Computed values

rev-vdW-DF2 gives subsurface F interstitial in tetragonal MoSi2(110), Mo/Si-terminated (adsorbate density 5.6 F nm⁻² (3/cell), lowest-energy position of the weakest-bound atom for depths from 2.15 to 4.3 Å, remaining adsorbates on the surface) (remark: run without spin, though it may be magnetic; metastable, as a structure with a displaced host atom lies over 1 eV lower) a largest displacement of a host atom (in the cell, from all its F atoms together) of 1.20 Å and a strain energy of the host lattice (in the cell, from all its F atoms together) of 2.98 eV. RPBE at r²SCAN's lattice predicts that a Li_i-Cu_Zn pair in ZnO (charge +1, C1 symmetry, local vibrational mode: the 2nd highest of 2, mostly of atoms other than the defect's Li, in a phonon gap) (remark: its lab check passed, but had no case like this) has a harmonic wavenumber of 306 cm-1. DD-r²SCAN + one-dimensional multiphonon theory with HSE06 coupling gives a Li_i-Mg_Si pair in low quartz (SiO2) (spin-polarized, total moment 2 μB at charge state +1 and 1 μB at charge state 0) (remark: the spin is unsure; from an extrapolated curve; such values missed their lab check badly, and real capture can be far faster) a direct multiphonon capture cross-section at 300 K (hole capture at charge 0) of 7e-18 cm². PBE0-D3(BJ)//ωB97X-D3(BJ) predicts that electron-impact ion-pair formation from gas-phase Co(CF3)(CO)3 producing Co(CF3)(CO)2⁻ and CO⁺ (remark: not checked against measurements; the double hybrid and the other functionals disagree; a ground state's spin is unsure) has a thermochemical threshold energy at 0 K of 13.10 eV. LAK on r²SCAN geometries gives an O atom (bonded to 4 Zn at 1.95 to 2.09 Å) in amorphous In-Zn oxide (In:Zn = 1:5) (defect-free, quenched sample 4) (remark: such values missed their lab check; a learned potential made the glass) a quadrupole coupling C_Q of ¹⁷O of -3.34 MHz. HSE06 gives a B_Ge-As_Ge pair in Ge (at the measured lattice, charge 0, C3v symmetry, local vibrational mode: the highest of 2, 2-fold degenerate) a harmonic wavenumber (64-site cell, one k-point) of 564 cm-1. HSE06 predicts that Hf on Al's site next to a vacancy of O in alpha-Al2O3 in R-3c (charge 0, spin 1/2, about C1 symmetry, nucleus: Hf with 5 O at 2.02 to 2.34 Å, part of the defect and with the most spin) (remark: hardly checked against measurements for such a metal; the orbital term is left out, and may be large; the isotropic part lacks core polarization) has a principal ¹⁷⁷Hf hyperfine value (smallest in size) of 13.4 MHz, a principal ¹⁷⁷Hf hyperfine value (middle in size) of -29.5 MHz and a principal ¹⁷⁷Hf hyperfine value (largest in size) of 41.3 MHz. LAK on r²SCAN geometries gives MgZnO2 (Pmc2₁) with 6.25% Ta substitution for Zn (1.3×10²¹ cm⁻³) (ordered alloy, neutral dopants (periodic supercell), pristine r2SCAN lattice, site symmetry Cs, spin-orbit coupling excluded) (remark: not checked against measurements; another form is close in energy, and other methods may prefer it; its carriers are neither clearly free nor bound) a mean energy of the second-lowest Ta d level in the conduction band (above the valence band edge) of 5.37 eV, a bottom of the second-lowest Ta d level in the conduction band (above the valence band edge) of 5.25 eV, a top of the second-lowest Ta d level in the conduction band (above the valence band edge) of 5.56 eV, a filling of the second-lowest Ta d level in the conduction band of 0.0 % and a share on Ta of the second-lowest Ta d level in the conduction band of 58 %. LAK on r²SCAN geometries predicts that an In atom (bonded to 6 O at 2.08 to 2.52 Å) in amorphous In-Ga mixed oxide with a molar In-to-Ga ratio of 3:1 (quenched sample no. 7, free of defects) (remark: such values missed their lab check, which had only other elements; a learned potential made the glass) has a quadrupole coupling C_Q of ¹¹⁵In of -144 MHz. harmonic transition-state theory on r²SCAN+rVV10//rev-vdW-DF2 predicts that the reaction Ti(CH3)2Cp2* → Ti(CH3)2(Cp)* + (Cp)* on Si-terminated C54-TiSi2(111) precovered with 2.8 (Cp) per nm² (in-plane cell area 1.82 nm²) (remark: the same calculation in rev-vdW-DF2 missed its lab check on clean surfaces' barriers; may be too fast, as any rise to the separated fragments isn't counted) has a log10 of the forward rate constant in s⁻¹ (200 °C) of -11.0, a log10 of the forward rate constant in s⁻¹ (300 °C) of -6.9, a log10 of the forward rate constant in s⁻¹ (400 °C) of -4.0 and a log10 of the reaction probability per collision from the gas (300 °C, if the layer doesn't block it) of -17.1. optB88-vdW//rev-vdW-DF2 gives SiH3CH3 adsorbed on the CH3-precovered Si-terminated NbSi2(10-12) surface (7.8 CH3/nm²) (in-plane cell area 1.53 nm²) (remark: the same calculation in rev-vdW-DF2 missed its lab check on clean surfaces; the surface itself rearranges; may include a further rebuilding of the surface) an adsorption energy (negative if bound) of -0.39 eV. HSE06+rVV10 on r²SCAN+rVV10 geometries predicts that one Sc atom on a perfect, vacancy-free 1T-HfS2 ML sheet (freestanding) (remark: not checked against measurements; assumes that the spin changes freely) has a barrier to pass through the sheet from where it lands of 3.27 eV.